HSE06 gives Fe3CuBi2Sb2Te4 [No. 6] (superlattice period 1 + 1) (remark: not the ground state) a theoretical band gap Eg of 0.00 eV.
LDA gives TaNbPd [No. 127] (superlattice period 1 + 1) a theoretical band gap Eg of 0.00 eV.
HSE06 predicts that HfPdSi [No. 62] has a theoretical band gap Eg of 0.00 eV.
HSE06 gives HfTaTeSSe2 [No. 6] (superlattice period 1 + 1) a theoretical band gap Eg of 0.00 eV.
GW (G0W0 from r2SCAN) gives Ag2GeSTe2 [No. 36] a theoretical band gap Eg of 0.69 eV.
MS1 predicts that Zr2MnZn [No. 123] has a theoretical band gap Eg of 0.00 eV.
vdW-DF gives Ba2Cu3 [No. 166] a theoretical band gap Eg of 0.00 eV.
MVS predicts that rock-salt SrO [Fm-3m] has a theoretical band gap Eg of 3.91 eV. In experiments on it, the band gap is 5.8 eV.
HISS gives Zr2TiSnS2Se6 [No. 8] (superlattice period 2 + 2) a theoretical band gap Eg of 0.71 eV.
optB88-vdW gives CaGeN [No. 129] a theoretical band gap Eg of 0.00 eV.
r2SCAN-L gives ZrSe [Cmcm] a theoretical band gap Eg of 0.00 eV.
GW (G0W0 from PBEsol) gives SnS [No. 11] a theoretical band gap Eg of 0.59 eV. In experiments on SnS (herzenbergite, Pnma), the band gap is 1.1 eV (indirect).
HSE06+D3(BJ) predicts that a sheet of Ni3GeTe2 (two layers, parallel, Te over Ge) has a theoretical band gap Eg of 0.00 eV.
HSE06 gives BAl2PSb2 [No. 44] a theoretical band gap Eg of 0.00 eV.
PBEsol gives BaCoRhP2 [No. 119] a theoretical band gap Eg of 0.00 eV.
MN12-SX predicts that Hg4SeTe3 [P3m1] has a theoretical band gap Eg of 0.00 eV.